Co3 Ge1 [Fm-3m], j: 0.7, double counting: fixed, bands: r2scan, kelvin: 600 by r2SCAN+DMFT at 600 K with J = 0.7 eV and a fixed double counting, paramagnetic => paramagnet's gap by DMFT 0.0 eV, paramagnet's largest lasting local moment along one axis by DMFT 0.82 μB, largest instantaneous local moment along one axis by DMFT 1.52 μB
Co3 Ni1 [Pm-3m] by PBEsol+DMFT at 600 K with a fixed double counting, paramagnetic => paramagnet's gap by DMFT 0.0 eV, mass enhancement by DMFT 2.34, electronic heat capacity coefficient γ by DMFT, per formula unit 72.9 mJ/(mol K²), largest instantaneous local moment along one axis by DMFT 1.64 μB, paramagnet's largest lasting local moment along one axis by DMFT 0.88 μB
Fe4Pt [R-3m], double counting: fixed, bands: pbesol, kelvin: 600 by PBEsol+DMFT at 600 K with a fixed double counting, paramagnetic => paramagnet's gap by DMFT 0.0 eV, paramagnet's largest lasting local moment along one axis by DMFT 2.37 μB, largest instantaneous local moment along one axis by DMFT 2.66 μB
Pd6 Se1 [Pnma] by r2SCAN+DMFT at 600 K with a fixed double counting, paramagnetic => paramagnet's gap by DMFT 0.0 eV, mass enhancement by DMFT 1.08, electronic heat capacity coefficient γ by DMFT, per formula unit 10.3 mJ/(mol K²), largest instantaneous local moment along one axis by DMFT 0.66 μB, paramagnet's largest lasting local moment along one axis by DMFT 0.04 μB
MnTaTe2 [P3m1], j: 0.72, double counting: fixed, bands: r2scan, kelvin: 600 by r2SCAN+DMFT at 600 K with J = 0.72 eV and a fixed double counting, paramagnetic => paramagnet's gap by DMFT 0.0 eV, paramagnet's largest lasting local moment along one axis by DMFT 1.79 μB, largest instantaneous local moment along one axis by DMFT 2.48 μB
La4 Ni5 Ru1 [C2/m], double counting: fixed, bands: r2scan, kelvin: 600 by r2SCAN+DMFT at 600 K with a fixed double counting, paramagnetic => paramagnet's gap by DMFT 0.0 eV, mass enhancement by DMFT 1.18, electronic heat capacity coefficient γ by DMFT, per formula unit 15.9 mJ/(mol K²), paramagnet's largest lasting local moment along one axis by DMFT 0.09 μB, largest instantaneous local moment along one axis by DMFT 1.48 μB
Co3 Pd9 Te8 [R32], double counting: fixed, bands: r2scan, kelvin: 600 by r2SCAN+DMFT at 600 K with a fixed double counting, paramagnetic => paramagnet's gap by DMFT 0.0 eV, largest instantaneous local moment along one axis by DMFT 1.44 μB
AcFe2Ge2 [I4/mmm], double counting: fixed, bands: r2scan, kelvin: 600 by r2SCAN+DMFT at 600 K with a fixed double counting, paramagnetic => paramagnet's gap by DMFT 0.0 eV, mass enhancement by DMFT 1.44, electronic heat capacity coefficient γ by DMFT, per formula unit 9.7 mJ/(mol K²), paramagnet's largest lasting local moment along one axis by DMFT 0.34 μB, largest instantaneous local moment along one axis by DMFT 1.78 μB
Mn1 Ti4 [R-3c], double counting: fixed, bands: r2scan, kelvin: 600 by r2SCAN+DMFT at 600 K with a fixed double counting, paramagnetic => paramagnet's gap by DMFT 0.0 eV, mass enhancement by DMFT 1.37, electronic heat capacity coefficient γ by DMFT, per formula unit 33.4 mJ/(mol K²), paramagnet's largest lasting local moment along one axis by DMFT 1.22 μB, largest instantaneous local moment along one axis by DMFT 2.43 μB
Hf3 Mg4 N8 V1 [R-3m], double counting: fixed, bands: pbesol, kelvin: 600 by PBEsol+DMFT at 600 K with a fixed double counting, paramagnetic => paramagnet's gap by DMFT 0.0 eV, mass enhancement by DMFT 1.88, electronic heat capacity coefficient γ by DMFT, per formula unit 26.5 mJ/(mol K²), paramagnet's largest lasting local moment along one axis by DMFT 0.86 μB, largest instantaneous local moment along one axis by DMFT 1.75 μB
Fe5 La1 P3 [Cmcm], j: 1.0, double counting: fixed, bands: r2scan, kelvin: 600 by r2SCAN+DMFT at 600 K with J = 1 eV and a fixed double counting, paramagnetic => paramagnet's gap by DMFT 0.0 eV, paramagnet's largest lasting local moment along one axis by DMFT 1.41 μB, largest instantaneous local moment along one axis by DMFT 2.17 μB
LaCoN [P42/mmc], double counting: following, bands: pbesol, kelvin: 600 by PBEsol+DMFT at 600 K, paramagnetic => paramagnet's gap by DMFT 0.0 eV, mass enhancement by DMFT 2.22, electronic heat capacity coefficient γ by DMFT, per formula unit 19.9 mJ/(mol K²), paramagnet's largest lasting local moment along one axis by DMFT 0.74 μB, largest instantaneous local moment along one axis by DMFT 1.61 μB